DFT results

Q: What does MS2 give for LaYTa₂O₈ (space group C2) (remark: doubtful: it includes the strain energy of another functional's geometry)?
A: The mixing enthalpy with respect to C2/c YTaO₄ and C2/c LaTaO₄ is 12.06 meV atom⁻¹.